Crystal; Case; Functional; Remark; Result
amorphous SiO2 with 4.1 OH per 100 Å² of surface; "reaction O-H* + MoOF4 → O-MoOF3* + HF at a full inhibitor layer of acetic acid (bound by AcOH + OH* → C2H3O2* + H2O; 3.4 per nm²), supercell area of 1.45 nm²"; r2SCAN+rVV10; "not checked against measurements; one patch of a glass that a learned potential made; the slab has a lower form"; "saddle-point energy relative to the isolated reactants 0.66 eV; ETS − EIS, with the adsorbed state as initial state (IS) 1.79 eV; ETS(inhibited) − ETS(uninhibited), each at its best site 1.25 eV; reaction energy with the products still adsorbed, referenced to the separated reactants -0.32 eV; ΔE_rxn (separated reactants → separated products) 0.07 eV"
pristine Ru(0001); "reaction Ru(tmm)(CO)3 → C7H5O3Ru* + H* (by C-H scission; Ru(tmm)(CO)3 = tricarbonyl(trimethylenemethane)ruthenium) at a full inhibitor layer of C6H6 (bound by C6H6 → C6H6*; 2.5 per nm²), supercell area of 1.57 nm²"; r2SCAN+rVV10; "not checked against measurements; an inhibitor lifts off the surface, over an unknown barrier; includes a rearrangement of the surface; the inhibitors move aside, over an unknown barrier; the top may be a constrained point on the way into the layer"; "saddle-point energy relative to the isolated reactants 0.70 eV; ETS(inhibited) − ETS(uninhibited), each at its best site 4.33 eV"